DFT results

- ordered Sc2LiAl1.5Ga0.5 (space group Amm2, No. 38): HSE12s theoretical band gap 0.0 eV
- Mg2Pt3Pd8 (space group P-1, No. 2), neutral palladium vacancy (next to 2 Mg, 8 Pd and 2 Pt), cell size N_atoms = 26: HSE06 density of states within about 0.4 eV of the Fermi level 0.728 states/eV per atom
- La4CoSnBi (space group P21/m), neutral La vacancy (next to 2 Bi, 1 Co, 4 La and 3 Sn), 28-atom cell: r²SCAN density of states within about 0.4 eV of the Fermi level 0.536 states/eV per atom
- VMoSe3Te (space group Imm2): optB88-vdW density of states within about 0.4 eV of the Fermi level 0.387 states/eV per atom, spin polarisation near the Fermi level -25.02 %, largest spin moment on one atom 1.036 μB